formula; symmetry; case; method; remark; result
AlN; -; carbon-for-nitrogen substitution adjacent to a calcium-for-aluminum substitution, charge +1, spin 1/2, about Cs symmetry, nucleus: Al with 3 N at 1.87 Å and 1 C at 1.97 Å, 3.3 Å from the atom with the most spin; PBEsol on HSE06 geometries; this charge is never the stable one; "²⁷Al quadrupolar coupling constant 3.37 MHz; Voronoi spin population of the atom 0.001 electrons"
theta-Al2O3; -; gallium-for-aluminum substitution adjacent to a silicon-for-aluminum substitution, charge 0, spin 1/2, on the Al site with 4 O at a mean 1.77 Å and the Al site with 4 O at a mean 1.77 Å, about C1 symmetry, nucleus: Al with 6 O at 1.80 to 2.02 Å, 3.28 Å from the atom with the most spin; PBEsol on HSE06 geometries; this charge is never the stable one; "²⁷Al quadrupolar coupling constant -6.42 MHz; Voronoi spin population of the atom 0.016 electrons"
A-type La2O3; -; aluminum-for-lanthanum substitution adjacent to a nitrogen-for-oxygen substitution, charge +2, spin 1/2, on the O site with 4 La at a mean 2.39 Å, about C1 symmetry, nucleus: Al with 3 O at 1.78 Å and 1 N at 1.94 Å, part of the defect, 1.94 Å from the atom with the most spin; PBEsol on HSE06 geometries; -; "²⁷Al quadrupolar coupling constant -8.95 MHz; Voronoi spin population of the atom 0.007 electrons"
h-BN; P6_3/mmc; aluminum-for-boron substitution adjacent to a nitrogen antisite on the boron site, at the measured lattice, charge +1, spin 1/2, about C1 symmetry, nucleus: Al with 4 N at 1.74 to 2.04 Å, part of the defect, 2.75 Å from the atom with the most spin; PBEsol on HSE06 geometries; the sign means little, as η is near 1; ²⁷Al quadrupolar coupling constant 13.0 MHz